formula, space group, case, theory, result
ScRh3In2, P-3m1, -, DFT (r2SCAN), shortest Rh–In distance 2.75 angstrom; shortest Sc–Rh distance 2.76 angstrom
Rb2TiSi6O15, Cc, -, DFT (r2SCAN), mean Bader charge on rubidium atoms 0.91 e; mean Bader charge on titanium atoms 2.46 e; mean Bader charge on silicon atoms 3.34 e; mean Bader charge on oxygen atoms -1.62 e
Ca2Mg3Zn3Ge3, P-62m, -, DFT (r2SCAN), main component Vzz of the EFG tensor at Ca -0.90 ×10²¹ V/m²; quadrupole asymmetry parameter for calcium 0.00; modulus of the calcium nuclear quadrupole coupling e²Qq/h 0.890 MHz; highest Ca NQR frequency 0.191 MHz; main component Vzz of the EFG tensor at Mg -1.29 ×10²¹ V/m²; quadrupole asymmetry parameter for magnesium 0.12
La2CoNiC, P4/mmm, -, DFT (r2SCAN), mean Bader charge on lanthanum atoms 1.42 e; mean Bader charge on cobalt atoms -0.17 e; mean Bader charge on nickel atoms -1.14 e; mean Bader charge on carbon atoms -1.53 e
La3Rh6Sb2, Im-3m, -, DFT (r2SCAN), La-5d N(EF) per eV per La atom 0.22; La-4f N(EF) per eV per La atom 0.073; Rh-4d N(EF) per eV per Rh atom 0.57; Sb-5s N(EF) per eV per Sb atom 0.013; Sb-5p N(EF) per eV per Sb atom 0.41
Tl2MnCl3F, Immm, -, hybrid DFT (HSE06), theoretical smallest direct gap 3.43 eV; theoretical Eg^SOC 3.16 eV
silver metavanadate, Cmcm, -, r2SCAN shifted to the HSE06 gap, "na(589 nm) 2.18; n (E ∥ b, λ = 589 nm) 2.28; n (E ∥ c, λ = 589 nm) 2.16"
AuAlTe, C2/m, -, r2SCAN+rVV10, reflectance at a wavelength of 450 nm 42 %; reflectance at a wavelength of 550 nm 42 %; reflectance at a wavelength of 633 nm 44 %; reflectance at a wavelength of 650 nm 44 %
Ba2MgAl2Sb4, C2/m, -, r2SCAN+rVV10 shifted to the HSE06 gap, long-wavelength refractive index 3.53; optical permittivity ε_opt 12.5; optical constant n at 589 nm 3.97; optical anisotropy Δn in the long-wavelength limit 0.144; Δn at 589 nm 0.340; direct absorption edge (α = 1 μm⁻¹) 0.97 eV
LaNi2RuGa4, R-3m, 99Ru Mössbauer resonance, DFT (r2SCAN), Ru isomer shift δ (vs. Ru metal) -0.51 mm/s; Ru quadrupole coupling constant -0.13 mm/s; main component Vzz of the EFG tensor at Ru -1.67 ×10²¹ V/m²; quadrupole asymmetry parameter for ruthenium 0.00
AgH2F3, C2/c, -, DFT (r2SCAN), me* 0.56 m₀
EuCm3(PO4)4, Cm, -, DFT (r2SCAN), electron occupation of the 5d subshell per europium atom 1.1; normalized first moment of the occupied Eu 5d projected density of states about the VBM -3.86 eV; electron occupation of the 4f subshell per europium atom 6.2; normalized first moment of the occupied Eu 4f projected density of states about the VBM -1.16 eV; number of electrons in occupied 6d states per curium atom 1.1; centroid of the occupied Cm 6d PDOS (VBM set to zero) -3.88 eV
NaTaN2, R-3m, -, r2SCAN shifted to the HSE06 gap, "no(589 nm) 3.20; n (E ∥ c, λ = 589 nm) 2.43"
C6H14Cl2N8Sn, P2_1/c, -, hybrid DFT (HSE06), theoretical bandgap energy 5.82 eV
Sn4BiSb, Pmmm, -, r2SCAN+rVV10, bulk modulus 56 GPa
Fe4P3, C2/m, -, DFT (r2SCAN), Fe-3d N(EF) per eV per Fe atom 0.48; P-3p N(EF) per eV per P atom 0.10